First-principles data

Formula & Space group & Theory & Result \\
\hline
orthorhombic SrLa2O4 & Pnma & HSE06 & calculated Eg^dir 4.74 eV \\
monoclinic AcSeBr & P21/c & HSE06 & calculated band gap Eg 3.84 eV \\